EtNH2 adsorbed on a free monolayer of MoS2, coverage 0.72 × 10¹⁴ cm⁻², molecular state by RPBE-D3//r2SCAN+rVV10 (remark: not checked against measurements) -> adsorption energy (negative if bound) -0.33 eV